First-principles data

We ran r²SCAN molecular dynamics on a recoiling As atom in AlAs in F-43m (bonded to 4 Al, 144-atom cell at 0 K, kicked along [-0.2 -1 -0.57], 29° from pointing at a bonded neighbour, on a line that passes 1.2 Å from the Al atom 2.1 Å ahead, one trajectory after a recoil of 29.7 eV) and found that its final number of aluminum vacancies (V_Al) is 1, its final number of arsenic vacancies (V_As) is 1, its number of surviving interstitials, off-site atoms and antisites is 4, its number of same-species replacements is 0.00 and its final PKA distance d_final from its starting site is 6.1 Å.